Computed values

| Compound | Symmetry | Case | Method | Remark | Interaction energy of the pair (negative for attraction) [eV] |
|---|---|---|---|---|---|
| HfZr5Al6 | C2/m | middle pair | HISS | doubtful: it includes the strain energy of another functional's geometry | -0.004 |
| MnMo5Ru2C4N4 | Cm | middle pair | PET-OMat-S (machine-learned potential) | doubtful: the cells may differ in a second way, such as a distortion that only some of them made, so their differences needn't come from the stated change | -0.397 |
| ScAg5O9 | P1 | middle pair | optB88-vdW | doubtful: it includes the strain energy of another functional's geometry | -0.054 |
| La8Sb2Se5S | Cm | far pair | HSE06 | doubtful: it includes the strain energy of another functional's geometry | 0.038 |